r2SCAN meta-GGA predicts that tetragonal LaRuGe2Si [I4mm] has a volume of 19.3 Å³/atom. r2SCAN+rVV10 predicts that BaPuBr4 [C2/c] has a volume of 32.7 Å³/atom. r2SCAN meta-GGA gives monoclinic Mn-Pd-Au compound Mn2Pd3Au6 [C2/m] a volume of 16.3 Å³/atom. r2SCAN+rVV10 gives monoclinic thallium calcium vanadium sulfide (TlCaVS4) [P2_1/m] a volume of 24.8 Å³/atom. r2SCAN+rVV10 gives triclinic C10H11Br2CuNO5S [P-1] a volume of 10.7 Å³/atom. r2SCAN meta-GGA predicts that orthorhombic lanthanum rhodium silicide (La5RhSi2) [Pnma] has a volume of 28.9 Å³/atom. r2SCAN+rVV10 predicts that orthorhombic yttrium tin bismuth nitride (Y4SnBiN) [Cmcm] has a volume of 25.0 Å³/atom. r2SCAN+rVV10 predicts that La3IrAs [Cmcm] has a volume of 29.2 Å³/atom. r2SCAN+U gives monoclinic cerium indium gallium chloride (CeIn2GaCl6) [P2_1/c] a volume of 31.4 Å³/atom. r2SCAN meta-GGA predicts that monoclinic La-Co compound La5Co [C2/m] has a volume of 32.7 Å³/atom. r2SCAN meta-GGA gives triclinic Ti4GeSi7 [P-1] a volume of 14.4 Å³/atom. r2SCAN meta-GGA gives tetragonal Cr-Fe-Pd compound CrFe2Pd9 [P4/mmm] a volume of 14.5 Å³/atom. r2SCAN meta-GGA gives HfRhIrIn [F-43m] a volume of 16.9 Å³/atom. r2SCAN meta-GGA predicts that monoclinic La-Co-Ni compound La2Co2Ni [C2/m] has a volume of 19.6 Å³/atom. r2SCAN meta-GGA predicts that cubic potassium zinc tin fluoride (K4Zn3SnF12) [Im-3m] has a volume of 14.9 Å³/atom. r2SCAN meta-GGA predicts that tetragonal lanthanum palladium gold phosphide (La2Pd4AuP3) [P-4m2] has a volume of 18.7 Å³/atom.